First-principles data

With r2SCAN+rVV10, we obtain for Mg-Si codoped zincblende GaN with 25% and 25% of the cations replaced, respectively (stress-free, one quasi-random Ga24Mg12Si12N48 cell) a N effective coordination number of 3.5 and a mean bond distance of N to its bonded neighbours of 1.886 Å.
With r2SCAN+rVV10, we obtain for wurtzite AlN with Ca on 8.33% of the cation sites and Si on 8.33% of the cation sites ((0001) film at +2% biaxial strain, one quasi-random Al40Ca4Si4N48 cell) a N effective coordination number of 3.7 and a mean bond distance of N to its bonded neighbours of 1.900 Å.
Calculations on Al0.75Sc0.25N in the flat-layer P6_3/mmc-type hexagonal structure (planarity imposed), cation sites 18.8% occupied by Ge and 6.25% vacant for charge neutrality (stress-free, one quasi-random Al24Sc12Ge9N48 cell) with r2SCAN+rVV10 yield a N effective coordination number of 4.0 and a mean bond distance of N to its bonded neighbours of 1.972 Å.
Calculations on Mg/Hf co-substituted wurtzite GaN with cation-site fractions of 16.7% Mg and 16.7% Hf ((0001) film at +2% biaxial strain, one quasi-random Ga32Mg8Hf8N48 cell) with r2SCAN+rVV10 yield a N effective coordination number of 3.9 and a mean bond distance of N to its bonded neighbours of 2.001 Å.
Calculations on Al0.75Sc0.25N:Y (8.33 cat%), layered hexagonal structure with the layers fixed flat (clamped to the wurtzite phase's (0001) plane at -2% biaxial strain, one quasi-random Al32Sc12Y4N48 cell) with r2SCAN+rVV10 yield a N effective coordination number of 3.1 and a mean bond distance of N to its bonded neighbours of 1.854 Å.
Calculations on Al0.75Sc0.25N:B (8.33 cat%), layered hexagonal structure with the layers fixed flat (clamped to the wurtzite phase's (0001) plane at +2% biaxial strain, one quasi-random Al32Sc12B4N48 cell) with r2SCAN+rVV10 yield a N effective coordination number of 3.4 and a mean bond distance of N to its bonded neighbours of 1.858 Å.
Calculations on Al0.75Sc0.25N:La (2.08 cat%), layered hexagonal structure with the layers fixed flat (stress-free, one quasi-random Al35Sc12LaN48 cell) with r2SCAN+rVV10 yield a N effective coordination number of 4.5 and a mean bond distance of N to its bonded neighbours of 2.001 Å.
With r2SCAN+rVV10, we obtain for wurtzite-type Al0.67Sc0.33N with yttrium substituted on 4.17% of the cation sites (stress-free, one quasi-random Al30Sc16Y2N48 cell) a N effective coordination number of 3.7 and a mean bond distance of N to its bonded neighbours of 1.957 Å.
Calculations on rock salt-type GaN:Li,Zr (4.17% Li, 8.33% Zr, relative to all cations) (stress-free, one quasi-random Ga42Zr4Li2N48 cell) with r2SCAN+rVV10 yield a N effective coordination number of 5.8 and a mean bond distance of N to its bonded neighbours of 2.119 Å.
With r2SCAN+rVV10, we obtain for layered hexagonal (held flat) Al0.67Sc0.33N with La on 16.7% of the cation sites (clamped to the wurtzite phase's (0001) plane at -3% biaxial strain, one quasi-random Al24Sc16La8N48 cell) a N effective coordination number of 3.0 and a mean bond distance of N to its bonded neighbours of 1.919 Å.
With r2SCAN+rVV10, we obtain for wurtzite-type Al0.75Sc0.25N with indium substituted on 8.33% of the cation sites (stress-free, one quasi-random Al32Sc12In4N48 cell) a N effective coordination number of 3.8 and a mean bond distance of N to its bonded neighbours of 1.946 Å.
With r2SCAN+rVV10, we obtain for rock salt-type GaN:Mg,Nb (8.33% Mg, 4.17% Nb, relative to all cations) (stress-free, one quasi-random Ga42Mg4Nb2N48 cell) a N effective coordination number of 5.9 and a mean bond distance of N to its bonded neighbours of 2.111 Å.
Calculations on wurtzite-type Al0.67Sc0.33N with lanthanum substituted on 8.33% of the cation sites ((0001) film at 0% biaxial strain, one quasi-random Al28Sc16La4N48 cell) with r2SCAN+rVV10 yield a N effective coordination number of 3.6 and a mean bond distance of N to its bonded neighbours of 1.971 Å.
Calculations on Ca/Ta co-substituted wurtzite GaN with cation-site fractions of 16.7% Ca and 8.33% Ta (stress-free, one quasi-random Ga36Ca8Ta4N48 cell) with r2SCAN+rVV10 yield a N effective coordination number of 3.6 and a mean bond distance of N to its bonded neighbours of 1.972 Å.
Calculations on wurtzite-type Al0.67Sc0.33N with boron substituted on 16.7% of the cation sites ((0001) film at 0% biaxial strain, one quasi-random Al24Sc16B8N48 cell) with r2SCAN+rVV10 yield a N effective coordination number of 2.8 and a mean bond distance of N to its bonded neighbours of 1.782 Å.
With r2SCAN+rVV10, we obtain for Sr-Sn codoped zincblende GaN with 8.33% and 8.33% of the cations replaced, respectively (stress-free, one quasi-random Ga40Sr4Sn4N48 cell) a N effective coordination number of 3.7 and a mean bond distance of N to its bonded neighbours of 1.968 Å.
With r2SCAN+rVV10, we obtain for Al0.83Sc0.17N:Lu (8.33 cat%), layered hexagonal structure with the layers fixed flat (stress-free, one quasi-random Al36Sc8Lu4N48 cell) a N effective coordination number of 4.5 and a mean bond distance of N to its bonded neighbours of 2.001 Å.
Calculations on wurtzite-type Al0.83Sc0.17N with yttrium substituted on 4.17% of the cation sites (stress-free, one quasi-random Al38Sc8Y2N48 cell) with r2SCAN+rVV10 yield a N effective coordination number of 3.8 and a mean bond distance of N to its bonded neighbours of 1.924 Å.
With r2SCAN+rVV10, we obtain for Mg/Ta co-substituted wurtzite AlN with cation-site fractions of 25% Mg and 12.5% Ta ((0001) film at -1% biaxial strain, one quasi-random Al30Mg12Ta6N48 cell) a N effective coordination number of 3.8 and a mean bond distance of N to its bonded neighbours of 1.925 Å.
With r2SCAN+rVV10, we obtain for zinc blende Al0.67Sc0.33N doped with 50% Ga on the cation sites (stress-free, one quasi-random Ga24Sc16Al8N48 cell) a N effective coordination number of 3.9 and a mean bond distance of N to its bonded neighbours of 1.981 Å.
With r2SCAN+rVV10, we obtain for wurtzite GaN with Sr on 12.5% of the cation sites and Hf on 12.5% of the cation sites (stress-free, one quasi-random Ga36Sr6Hf6N48 cell) a N effective coordination number of 3.5 and a mean bond distance of N to its bonded neighbours of 1.978 Å.
Calculations on Al0.67Sc0.33N:Gd (12.5 cat%), layered hexagonal structure with the layers fixed flat (stress-free, one quasi-random Al26Sc16Gd6N48 cell) with r2SCAN+rVV10 yield a N effective coordination number of 4.2 and a mean bond distance of N to its bonded neighbours of 2.050 Å.
With r2SCAN+rVV10, we obtain for layered hexagonal (held flat) AlN with Mg on 4.17% of the cation sites and Ta on 2.08% of the cation sites (stress-free, one quasi-random Al45Mg2TaN48 cell) a N effective coordination number of 4.7 and a mean bond distance of N to its bonded neighbours of 1.952 Å.
With r2SCAN+rVV10, we obtain for rock salt AlN with Ca on 16.7% of the cation sites and Si on 16.7% of the cation sites (stress-free, one quasi-random Al32Ca8Si8N48 cell) a N effective coordination number of 4.0 and a mean bond distance of N to its bonded neighbours of 1.957 Å.